DFT results

According to GGA-PBEsol, a (110)-oriented surface of TiNb4 (C2/m) (13.0 Å film) has a near-Fermi-level density of states (DOS, window half-width ≈ 0.2 eV) of 1.510 states/eV per atom.
According to AM05, Ag substituting for Mg in MgGeP2 (I-42d) (1 in 10) (remark: doubtful) has a net spin magnetic moment per cell of 0.339 μ_B and a highest spin moment of any atom of 0.043 μ_B.